Computed values

tetragonal V2MgO4 (space group I41/amd, tetragonal), +1% biaxial strain in the (001) plane / r²SCAN / electronic DOS in a window of about ±0.4 eV centered on the Fermi energy 0.478 states/eV per atom
tetragonal Al8Cu4Lu (space group I4/mmm, tetragonal) / rev-vdW-DF2 / electronic DOS in a window of about ±0.4 eV centered on the Fermi energy 0.271 states/eV per atom
monoclinic Cu3Au3Li4Ge2 (space group Cm, monoclinic), +1.2% biaxial strain in the (010) plane / GGA-PBE / electronic DOS in a window of about ±0.4 eV centered on the Fermi energy 0.315 states/eV per atom / half-trace of the in-plane stress tensor (compression negative) 1.415 GPa
KRuO4 (space group I41/a) / AM05 (remark: doubtful) / electronic DOS in a window of about ±0.4 eV centered on the Fermi energy 0.566 states/eV per atom / degree of spin polarisation around EF 49.87 %